DFT results

We ran HSE06 on the (100) surface of Cs2IrClBr5 (space group I4mm) (11.0 Å film) and found that its total magnetic moment per atom is 0.1 Bohr magnetons per atom.
When Mn2Au3 (space group Fmmm) is calculated with PBEsol, the unit cell dimension a is 4.689 Å, the unit-cell edge length b is 4.690 Å and the lattice parameter c is 14.38 Å.
When the S_Te defect (next to 3 Sb) in a sheet of ScSbSe2Te (sublattice concentration 1/6) is calculated with HSE06 (remark: doubtful: it includes the strain energy of another functional's geometry), the energy of substitution is -0.1 eV.
We ran MACE-MPA-0 (machine-learned potential) on Ga substituting for W in W2B (space group I4/mcm) (1 in 16) and found that its energy of substitution is 1.0 eV.
When Zn4As7P (space group P1) is calculated with r²SCAN, the optical absorption threshold at 10 per micron is 1.951 eV, the reflectivity R(λ = 589 nm) is 37.71 %, the RI at 589 nm is 4.063, the extinction coefficient k at 589 nm is 0.675, the RI at 193 nm is 1.616 and the extinction coefficient k at 193 nm is 2.498.
We ran HSE06 on the Ag2O3 (110) surface (space group Fdd2) (16.2 Å slab) and found that its ionization potential (IP) is 7.0 eV.
We ran rVV10 on a sheet of Fe2NiTe2 (space group Ibam) (layer number N = 1) and found that its formation enthalpy is 0.1 eV atom⁻¹.
We ran optB86b-vdW on the Pb_Tl defect in Tl2ZrBr6 (space group R-3) (sublattice concentration 1/8) and found that its total spin magnetic moment of the cell is 0.996 μ_B and its maximum local spin moment is 0.191 μ_B.